Calculated properties

Ga1 N2 Sc1 (space group R-3m)
functional: PBE
remark: doubtful
static εr: 226.9

Cl3 P1 Sc2 (space group P4/mmm)
functional: r2SCAN
DOS within ~0.2 eV of EF: 0.259 states/eV per atom

rock-salt NbC (space group Fm-3m), on the lattice of NbN
functional: r2SCAN
remark: without LO-TO splitting
ω_max(Γ): 562 1/cm
lab value: unstrained NbC (Fm-3m): zone-centre TO phonon = 17 THz (zone-centre optical mode, TO and LO not distinguished)

As3 Ga6 N1 P2 (space group P31m)
functional: MACE-MPA-0 (machine-learned potential)
atomic volume: 20.5 A^3/atom

S4 Sn1 Zr1 (space group P-3m1)
functional: rVV10
calculated direct band gap: 1.491 eV

wurtzite gallium arsenide
functional: r2SCAN
heat of formation: -0.45 eV atom⁻¹
lab value: GaAs (F-43m): formation enthalpy = -71 kJ/mol (298 K)

tetragonal spinel CoV2O4
functional: r2SCAN
total magnetic moment per atom: 0.00 Bohr magnetons per atom
lab value: CoV2O4 (spinel, Fd-3m): saturation moment per atom = 0.19 μB (4.2 K)

Cr1 Mo1 O6 (space group P4mm)
functional: PBE
remark: doubtful
atomic volume: 15.1 A^3/atom

Ag5 F13 Ti2 (space group C2/m), (001) plane strained biaxially by +1.5%, remaining dimensions unchanged
functional: RPBE
remark: doubtful
hole eff. mass (directional harmonic avg.): 4.088 m₀

SnSe2, sheet, +1.2% uniaxial strain in its plane, at right angles to a shortest lattice vector
functional: PBE
lowest optical phonon frequency at Γ (imaginary shown as negative): 103.2 1/cm

L12 Fe3Ni (space group Pm-3m)
functional: EAM (force field)
atomic volume: 10.6 A^3/atom

KLaZr2O6 (space group P4/mmm)
functional: MACE-MPA-0 (machine-learned potential)
atomic volume: 14.5 A^3/atom

Pt2SSeTe2 (space group Pm)
functional: optB88-vdW
lowest optical phonon frequency at Γ (imaginary shown as negative): 84.06 1/cm

Co1 Fe1 Mn1 (space group P3m1), +1.6% [11-20] uniaxial strain
functional: MEAM (force field)
atomic volume: 11.7 A^3/atom

Ge1 Pd2 Pt2 Si3 (space group Pm)
functional: PBE
distance from silicon to the closest atom in its first coordination shell: 2.413 Å
maximum distance from Si to its first-shell neighbors: 2.910 Å

Hf1 N6 Nb2 V3 (space group P3m1)
functional: MACE-MPA-0 (machine-learned potential)
heat of formation: -1.11 eV atom⁻¹